At the HSE06 level, beta-dicalcium silicate shows a calculated band gap Eg of 6.7 eV.
At the HSE06 level, SnTiO₄ (Pmn2₁) shows a calculated band gap Eg of 3.5 eV.